* trigonal ZrNbMn4 in No. 164: DFT-PBEsol lowest optical phonon at the zone centre (negative if imaginary) 89.40 cm⁻¹
* tetragonal IrCo4Al5 in No. 123: DFT-PBEsol lowest optical phonon at the zone centre (negative if imaginary) 87.47 cm⁻¹
* hexagonal V4N2PAs in No. 187: PET-OMat-S (machine-learned potential) lowest optical phonon at the zone centre (negative if imaginary) 117.0 cm⁻¹
* triclinic CuCo2As2O8 in No. 2: DFT-PBEsol lowest optical phonon at the zone centre (negative if imaginary) 95.74 cm⁻¹
* monoclinic Sr2In2Al in No. 12: MACE-MPA-0 (machine-learned potential) lowest optical phonon at the zone centre (negative if imaginary) 48.14 cm⁻¹
* rhombohedral Hf3RhS6 in No. 148: MACE-MPA-0 (machine-learned potential) lowest optical phonon at the zone centre (negative if imaginary) 72.30 cm⁻¹
* Mn2CuAs2O8 in P-1: PET-OMat-S (machine-learned potential) lowest optical phonon at the zone centre (negative if imaginary) 68.99 cm⁻¹
* tetragonal CaRuNiSi2 in No. 119: MACE-MPA-0 (machine-learned potential) lowest optical phonon at the zone centre (negative if imaginary) 152.9 cm⁻¹
* Ta4Mo3 in R3m: EAM (force field) lowest optical phonon at the zone centre (negative if imaginary) 104.0 cm⁻¹
* ZrCr6Ge6 in P6/mmm: PET-OMat-S (machine-learned potential) lowest optical phonon at the zone centre (negative if imaginary) 103.2 cm⁻¹
* hexagonal ScNiAl in No. 189: MACE-MPA-0 (machine-learned potential) lowest optical phonon at the zone centre (negative if imaginary) 129.9 cm⁻¹
* orthorhombic MnCr2TaO8 in No. 65: DFT-PBEsol (remark: not the ground state) lowest optical phonon at the zone centre (negative if imaginary) 96.18 cm⁻¹
* FeNi4Al in C2/m: EAM (force field) lowest optical phonon at the zone centre (negative if imaginary) 111.5 cm⁻¹
* Ba3Sr3Mg2 in Immm: DFT-PBEsol lowest optical phonon at the zone centre (negative if imaginary) 46.49 cm⁻¹
* orthorhombic Ti5Co6Cu in No. 71: EAM (force field) (remark: doubtful: it relaxed to a cell whose proportions differ from the given one's by over 8%) lowest optical phonon at the zone centre (negative if imaginary) 100.0 cm⁻¹
* monoclinic Li2CaBr4 in No. 12: PET-MAD-S 1.6+D3(BJ) (machine-learned potential) lowest optical phonon at the zone centre (negative if imaginary) 45.55 cm⁻¹
* Zr4CuSe4S4 in F-43m: SevenNet-l3i5 (machine-learned potential) lowest optical phonon at the zone centre (negative if imaginary) 52.40 cm⁻¹
* hexagonal MoCo5 in No. 189: EAM (force field) lowest optical phonon at the zone centre (negative if imaginary) 115.6 cm⁻¹
* Co2SnGe in P21/c: PET-OMat-S (machine-learned potential) lowest optical phonon at the zone centre (negative if imaginary) 84.08 cm⁻¹
* monoclinic PdGeSe4 in No. 10: rVV10 lowest optical phonon at the zone centre (negative if imaginary) 81.16 cm⁻¹
* rhombohedral Fe5Pt in No. 166: MACE-MPA-0 (machine-learned potential) (remark: not the ground state; doubtful: it relaxed to a cell whose proportions differ from the given one's by over 8%) lowest optical phonon at the zone centre (negative if imaginary) 73.71 cm⁻¹
* hexagonal ZrCuAl in No. 189: EAM (force field) (remark: doubtful: it relaxed to a cell whose proportions differ from the given one's by over 8%) lowest optical phonon at the zone centre (negative if imaginary) 102.4 cm⁻¹
* triclinic SnHgS2 in No. 2: SevenNet-0 (machine-learned potential) (remark: doubtful) lowest optical phonon at the zone centre (negative if imaginary) -53.50 cm⁻¹
* NiSiSe in Pca21: PET-OMat-S (machine-learned potential) lowest optical phonon at the zone centre (negative if imaginary) 122.6 cm⁻¹